When the (010) facet of barium cobaltite (Cmcm) (9.6 Å film) is calculated with DFT (PBEsol) (remark: doubtful: the cells may be in different spin or electronic states, so their differences needn't come from the stated change), the total magnetic moment per atom is 0.20 μB per atom.
We ran DFT (r2SCAN) on NiPd2Pt2Fe5 (P4mm) and found that its total magnetic moment per atom is 1.76 μB per atom.
We ran DFT-LDA on a (110) slab of Fe2Ge (about 11 Å thick, with Mn for the outermost Fe) and found that its total magnetic moment per atom is 1.22 μB per atom.
When YScCr2O8 (I-4m2) is calculated with DFT (PBEsol), the total magnetic moment per atom is 0.17 μB per atom.
We ran DFT (r2SCAN) on MnSbTe (P21/c) and found that its total magnetic moment per atom is 0.67 μB per atom.
When the (100) surface of Pb2FeTaO6 (I4/m) (8.4 Å film) is calculated with r²SCAN+rVV10 (remark: not the ground state), the total magnetic moment per atom is 0.50 μB per atom.
When the (110) facet of AlCoMn2 (P4mm) (8.0 Å film) is calculated with BEEF-vdW, the total magnetic moment per atom is 1.91 μB per atom.
When the (11-20) surface of Co2N (P-31m) (6.9 Å film) is calculated with WC (remark: doubtful), the total magnetic moment per atom is 0.11 μB per atom.
When La2CoPtO6 (P21/c) is calculated with HISS, the total magnetic moment per atom is 0.30 μB per atom.
We ran DFT (r2SCAN) on Mn4GaC2As (P-6m2) and found that its total magnetic moment per atom is 1.05 μB per atom.
We ran r²SCAN+rVV10 on the (110) facet of Ni3Ir (P4/mmm) (11.0 Å film) and found that its total magnetic moment per atom is 0.78 μB per atom.
We ran r²SCAN+rVV10 on the (100) surface of Sc2Mn2CSi2 (I4/mmm) (5.7 Å film) and found that its total magnetic moment per atom is 0.84 μB per atom.
We ran OFR2 on Heusler InCo2Fe and found that its total magnetic moment per atom is 1.29 μB per atom.
When the (0001) facet of In2Ti3 (R-3m) (4.9 Å film) is calculated with hybrid DFT (HSE06), the total magnetic moment per atom is 0.75 μB per atom.
When the (11-20) facet of Eu2H3Br (P-3m1) (4.0 Å film) is calculated with DFT (r2SCAN), the total magnetic moment per atom is 2.33 μB per atom.
When the (001) surface of FeCo2 (C2/m) (4.0 Å film) is calculated with WC, the total magnetic moment per atom is 2.16 μB per atom.